Calculated properties

Compound, Case, Functional, Remark, Result
amorphous gallium-zinc oxide (1:5 Ga:Zn), "Zn atom (neighbours O at 1.86, 1.95, 1.96 and 2.10 Å; nearest metal Zn at 2.62 Å; 2.49 Å from the defect) at interstitial H (charge +1; as a hydroxyl; nearest metals Zn at 2.4 Å, Zn at 2.5 Å, Zn at 2.6 Å, Zn at 2.8 Å and Zn at 2.8 Å)", r²SCAN, "not checked against measurements; a learned potential made the glass; without the cell's charged background, about 0.2 eV higher per unit of positive charge; with the core hole its sign may differ", "Zn 1s binding energy shift without final-state effects, relative to the Zn average in the defect-free film -0.26 eV; initial-state contribution to the Zn 1s binding energy shift, referenced to the same atom with no defect present 0.29 eV"
"In-Ga-Zn oxide (amorphous, 3:1:2 metal atomic ratio)", "O atom (of a hydroxyl; neighbours In at 2.08 Å (which has 6 O), In at 2.13 Å (6 O), Zn at 2.15 Å (5 O); H at 1.005 Å; 1.01 Å from the defect) at interstitial H (charge +1; as a hydroxyl; nearest metals In at 2.5 Å, Ga at 2.5 Å, In at 2.6 Å, In at 2.7 Å and Zn at 2.8 Å), broadened by 1 eV, energy scale aligned to the experimental peak of ZnO", r²SCAN with a full core hole, such values missed their lab check; a learned potential made the glass, leading-edge position of the O K-edge XAS at σ_abs = 0.25 Mb 533.22 eV; center of gravity of the O K-edge absorption from 528 to 548 eV 539.75 eV; O K-edge NEXAFS peak position (1st of 3) 534.3 eV; hν at the 2nd of 3 O K-edge absorption maxima 539.8 eV; energy of the 3rd of 3 peaks in the O K-edge XAS spectrum 542.1 eV